Calculated properties

Calculations on NiPtAl2 [No. 123] with r²SCAN yield a bulk modulus B0 of 190 GPa.
Calculations on CoB12S11O54 [No. 1] with r2SCAN+rVV10 yield a bulk modulus B0 of 41 GPa.
With r²SCAN, we obtain for chalcopyrite AgAlSe2 a bulk modulus B0 of 59 GPa.
Calculations on Gd3Pd2Tl3 [P-62m] with r²SCAN yield a bulk modulus B0 of 74 GPa.
With r²SCAN, we obtain for ZnBeTe2 [No. 115] a bulk modulus B0 of 54 GPa.
Calculations on YRu2SiC [No. 63] with r²SCAN yield a bulk modulus B0 of 195 GPa.
With r2SCAN+U, we obtain for CaFe(CO3)2 [No. 2] a bulk modulus B0 of 100 GPa.
With r2SCAN+rVV10, we obtain for BaTe2F10 [No. 15] a bulk modulus B0 of 35 GPa.
With r²SCAN, we obtain for ErCu4Be [No. 187] a bulk modulus B0 of 124 GPa.
With r2SCAN+rVV10, we obtain for La2Ga2Si [No. 63] a bulk modulus B0 of 73 GPa.
Calculations on TaNb3Ni2 [No. 42] with r²SCAN yield a bulk modulus B0 of 210 GPa.
With r²SCAN, we obtain for Hf5TaC6 [No. 12] a bulk modulus B0 of 262 GPa.
With r2SCAN+rVV10, we obtain for Zn3SeS2 [No. 36] a bulk modulus B0 of 76 GPa.
With r²SCAN, we obtain for IrZn16Sn15As24N8 [P1] a bulk modulus B0 of 76 GPa.
Calculations on BaPt2Ga3 [No. 63] with r²SCAN yield a bulk modulus B0 of 102 GPa.
Calculations on Ruddlesden-Popper Sr3Fe2O6 [No. 139] with r2SCAN+rVV10 yield a bulk modulus B0 of 124 GPa.
Calculations on Ir3Si4 [No. 62] with r²SCAN yield a bulk modulus B0 of 217 GPa.
With r²SCAN, we obtain for Fe15Pt40As [P1] a bulk modulus B0 of 224 GPa.
Calculations on Sr7AgRu8F48 [No. 2] with r²SCAN yield a bulk modulus B0 of 47 GPa.
With r2SCAN+rVV10, we obtain for SrMg2Cl6 [P-31m] a bulk modulus B0 of 39 GPa.
With r2SCAN+rVV10, we obtain for Sc3PN [No. 63] a bulk modulus B0 of 130 GPa.
With DFT-LDA, we obtain for MgSi [No. 11] a bulk modulus B0 of 65 GPa.
With r²SCAN, we obtain for Al2SnTe [No. 122] a bulk modulus B0 of 47 GPa.
With r2SCAN+rVV10, we obtain for Sb2POF13 [P21/c] a bulk modulus B0 of 13 GPa.